Calculated properties

Formula & Symmetry & Functional & Linear birefringence & Index of refraction & measured \\
\hline
neodymium nitride NdN & P6$_3$mc, #186 & r2SCAN, of the electrons alone, at long wavelengths & 0.028 & 2.612 & - \\
MgGa$_6$Al$_5$Nb$_3$O$_{24}$ & Cm, #8 & r2SCAN, of the electrons alone, at long wavelengths & 0.625 & 2.110 & - \\
PbIn2S4 & Pnma & r2SCAN, of the electrons alone, at long wavelengths & 0.016 & 3.024 & - \\
ZnAl$_3$GeN$_5$ & P2$_1$, #4 & r2SCAN, of the electrons alone, at long wavelengths & 0.033 & 2.159 & - \\
rhodium tungsten oxide Rh$_2$WO$_6$ & P4$_2$/mnm, #136 & r2SCAN+U, of the electrons alone, at long wavelengths & 0.196 & 3.231 & - \\
Cs$_2$Tl$_8$Al$_{10}$HfGe$_9$O$_{40}$ & P1, #1 & HSE06, of the electrons alone, at long wavelengths & 0.034 & 1.632 & - \\
BaLaGaTiO$_6$ & F-43m, #216 & r2SCANh, of the electrons alone, at long wavelengths & 0.000 & 2.200 & - \\
fergusonite YNbO$_4$ & - & r2SCAN, of the electrons alone, at long wavelengths & 0.112 & 2.114 & - \\
rhombohedral PbNb$_2$O$_6$ & R3m, #160 & r2SCANh, of the electrons alone, at long wavelengths & 0.002 & 2.279 & refractive index 2.485 (changbaiite, at 589 nm, in the basal plane) \\
platinum selenide PtSe$_2$ & R-3m, #166 & HSE06+D3, of the electrons alone, at long wavelengths & 1.367 & 3.456 & - \\
iridium boride IrB & F-43m, #216 & HSEsol, of the electrons alone, at long wavelengths & 0.000 & 6.500 & - \\
titanium vanadium oxide TiV$_2$O$_7$ & P1, #1 & r2SCAN+U, of the electrons alone, at long wavelengths & 0.253 & 2.434 & - \\
potassium lithium lutetium oxide KLiLu$_2$O$_4$ & P-3m1, #164 & HSE06, of the electrons alone, at long wavelengths & 0.167 & 1.776 & - \\
W3Si2O13 & P1 & r2SCAN+U, of the electrons alone, at long wavelengths & 0.263 & 2.022 & - \\
lithium zinc niobium oxide LiZnNbO$_4$ & Imma, #74 & r2SCANh, of the electrons alone, at long wavelengths & 0.237 & 2.046 & - \\
Ag2HgThTi4O12 & Immm & r2SCANh, of the electrons alone, at long wavelengths & 0.140 & 2.553 & - \\